complexation of aqueous Sn(OH)₄(H₂O)₂ by C₂H₅NO₂ to form Sn(C₂H₄NO₂)(OH)₃(H₂O) plus 2 H₂O, ligand, in any protonation state: glycinate
functional: LC-ωPBE-D3(BJ)/SMD//B3LYP-D4 with no outer waters
remark: not checked against measurements, and ωB97M-V/SMD's mean absolute error on binding constants is 8.1 log units
log10 of the equilibrium constant at 25 °C: 9.6